DFT results

vapor-phase reaction of Ir(acac)(CO) with GeH₄ to form the oxidative-addition product IrH(GeH₃)(acac)(CO), acac: acetylacetonate by ωB97X-D3(BJ) → Ir Hirshfeld charge (product) 0.12 e